tetragonal germanium diselenide in I-42d, #122, neutral germanium vacancy, 30-atom cell, Ge-rich by GGA-PBEsol -> formation energy 1.91 eV
PtIn5 in I4/mcm, neutral Pt vacancy, 24-atom cell, Pt-rich by GGA-PBEsol (remark: doubtful) -> formation energy 1.77 eV
tetragonal NbPd6Cu in P4/mmm, #123, neutral copper-on-palladium antisite (next to 4 Cu and 8 Pd), 32-atom cell, from the pure elements by GGA-PBEsol -> formation energy 0.06 eV
monoclinic Sc4SbS2 in P2_1/m, #11, neutral antimony vacancy, 28-atom cell, from the pure elements by PET-OMat-S (machine-learned potential) -> formation energy 3.00 eV
rhombohedral La6RuIr2Rh in R3, #146, neutral iridium vacancy (next to 6 La and 1 Rh), 30-atom cell, from the pure elements by GGA-PBEsol -> formation energy 1.10 eV
monoclinic K3TaNb2O9 in Pm, #6, neutral oxygen vacancy (site 7 of 9), 30-atom cell, from the pure elements by r²SCAN -> formation energy 5.69 eV
cubic LaCu7O12 in Im-3, #204, neutral lanthanum-on-copper antisite (4-fold site), 40-atom cell, from the pure elements by r²SCAN -> formation energy -5.42 eV
monoclinic InGa6P2As5 in Cm, #8, neutral gallium vacancy (site 6 of 6), 42-atom cell, from the pure elements by GGA-PBEsol (remark: doubtful) -> formation energy 3.12 eV
cubic Zn4P6N12Se in I-43m, #217, neutral selenium-on-phosphorus antisite, 46-atom cell, from the pure elements by HSE -> formation energy 8.13 eV
rhombohedral LiF2H in R-3m, #166, neutral lithium vacancy, 32-atom cell, from the pure elements by SevenNet-l3i5 (machine-learned potential) -> formation energy 5.55 eV
tetragonal Ca2AgIn8 in P4/mmm, #123, neutral indium self-interstitial, 44-atom cell, from the pure elements by GGA-PBEsol (remark: doubtful) -> formation energy 0.32 eV
orthorhombic KPdH in Cmcm, #63, neutral potassium vacancy, 36-atom cell, from the pure elements by r²SCAN+D3(BJ)-ATM -> formation energy 2.67 eV
BaSrFeO4 in Cmcm, neutral F interstitial, 28-atom cell, from the pure elements by GGA-PBEsol -> formation energy -1.56 eV
V2O5 in Fdd2, neutral O vacancy (site 2 of 3), 28-atom cell, O-rich by HSE (remark: doubtful: the cell isn't fully relaxed) -> formation energy 4.96 eV
orthorhombic TaVO5 in Pmc2_1, #26, neutral vanadium-on-tantalum antisite, 28-atom cell, from the pure elements by SCAN+rVV10 (remark: doubtful: it includes the strain energy of another functional's geometry) -> formation energy 1.63 eV
monoclinic Pd5Au2Zn2 in C2/m, #12, neutral palladium vacancy (next to 3 Au, 6 Pd and 3 Zn), 36-atom cell, from the pure elements by optPBE-vdW (remark: doubtful: it includes the strain energy of another functional's geometry) -> formation energy 1.00 eV
monoclinic GeSi7C7Sn in Cm, #8, neutral tin-on-silicon antisite (site 2 of 7), 48-atom cell, from the pure elements by MS2 (remark: doubtful: it includes the strain energy of another functional's geometry) -> formation energy 2.60 eV
monoclinic In5P4Sb in Cm, #8, neutral indium vacancy (site 5 of 5), 30-atom cell, from the pure elements by HSE (remark: doubtful: it includes the strain energy of another functional's geometry) -> formation energy 4.99 eV
monoclinic Tl2PbHfS4 in C2/c, #15, neutral hafnium self-interstitial, 32-atom cell, from the pure elements by GGA-PBEsol -> formation energy 1.64 eV
tetragonal Ag3GaTe4 in I-42m, #121, neutral boron interstitial, 32-atom cell, from the pure elements by SOGGA (remark: doubtful: it includes the strain energy of another functional's geometry) -> formation energy 1.43 eV
trigonal Hf2TiCN2 in P-3m1, #164, neutral titanium vacancy, 24-atom cell, from the pure elements by r²SCAN -> formation energy 3.29 eV
tetragonal CrCo2Zn2 in I4/mmm, #139, neutral hydrogen interstitial, 25-atom cell, from the pure elements by r²SCAN -> formation energy 0.21 eV
triclinic Co3AlSi5 in P-1, #2, neutral aluminum-on-silicon antisite (site 2 of 3), 36-atom cell, from the pure elements by r²SCAN -> formation energy 0.23 eV
tetragonal CaPd2Ag4 in I4/mmm, #139, neutral silver-on-palladium antisite, 28-atom cell, from the pure elements by PET-MAD-S 1.6 (machine-learned potential) -> formation energy 0.33 eV